Computed values

V$_{0.125}$Sn$_{0.875}$O$_{2}$ [Cmmm, orthorhombic], randomly mixed alloy / r2SCAN+U (remark: The cell didn't keep the structure that is given, since the atoms of one kind of site moved 0.13 Å together, so its values are those of a distorted form) / formation energy: -2.02 eV per atom
Ca$_{2}$(O$_{2}$)Cl$_{2}$ [C2/m, monoclinic] / r2SCAN+rVV10 / monolayer thickness between outermost atomic centers: 5.74 Å / layer-to-layer distance in the crystal: 8.53 Å / shortest interlayer contact distance d$_{min}$: 3.63 Å
4H-silicon carbide [P6$_{3}$mc, hexagonal], magnesium atom occupying a silicon lattice site adjacent to an arsenic atom occupying a silicon lattice site / DFT-HSE06 / μ$_{spin}$(q = +1): 2 μ_B / μ$_{spin}$(q = 0): 1 μ_B / μ$_{spin}$(q = -1): 0 μ_B
BiSnSbO$_{6}$ [P-31c, trigonal], bismuth vacancy defect, at the chemical potential limit most favorable to the defect / r2SCAN with HSE06 band edges / defect formation energy at the valence band maximum (q = +1): 6.54 eV / defect formation energy at the valence band maximum (q = -2): 7.38 eV / defect formation energy at the valence band maximum (q = -3): 8.14 eV
PtSnSe$_{4}$ [P2/m, monoclinic] / r2SCAN+rVV10 / NN Pt–Se separation: 2.53 Å / NN Sn–Se separation: 2.67 Å
monoclinic zinc molybdate, neutral zinc vacancy defect, Zn-rich limit / DFT-r2SCAN / energy of formation: 6.50 eV
CuAuAl$_{4}$ [P4/mmm, tetragonal], (001)-oriented surface, terminated by a half layer of Au over 2 Al / DFT-r2SCAN / surface formation energy: 1.51 J m-2
HgPbP$_{14}$ [Pnma, orthorhombic], germanium atom occupying a phosphorus lattice site, Wyckoff 4c, x = 0.09, y = 0.25, z = 0.39 / r2SCAN with HSE06 band edges (remark: further charges may be stable) / transition level ε(0/-) measured from the VBM: 0.73 eV / transition level ε(0/-) measured down from the CBM: 1.31 eV
V2C [P-3m1], (01-11) surface, ending in V over C / DFT-r2SCAN / surface formation energy: 2.65 J m-2
La3SbS6 [Cmc21], Sb on La's site, site 8b at 0.19 0.4 0.08 / r2SCAN+rVV10 with HSE06 band edges (remark: further charges may be stable) / emission FWHM at 300 K for electron capture in charge state +1: 0.36 eV
Mg2InGa2 [P4/mbm], (100) surface, ending in In over Ga / DFT-r2SCAN / workfunction: 4.11 eV
HZO [Pc, monoclinic], tantalum atom occupying a hafnium lattice site adjacent to a strontium atom occupying a hafnium lattice site, compositionally ordered alloy / DFT-HSE06 (remark: Sr_Hf–Ta_Hf(-6) can rearrange into a lower defect; some electrons of Sr_Hf–Ta_Hf(-6) may be the host's own; Sr_Hf–Ta_Hf(-6) may not be converged; some electrons of Ta_Hf(-4) may be the host's own) / E$_{b}$ (positive if bound) for (Sr$_{Hf}$-Ta$_{Hf}$) (q = -6) formed from Sr$_{Hf}$ (q = -2) + Ta$_{Hf}$ (q = -4): -0.72 eV